Simulation summary

[optPBE-vdW] Ti3InB (Pm-3m): ΔEf = -0.39 eV per atom
[rVV10] AlIn5Sb4As2 (P3m1) (remark: doubtful: it includes the strain energy of another functional's geometry): ΔEf = -0.08 eV per atom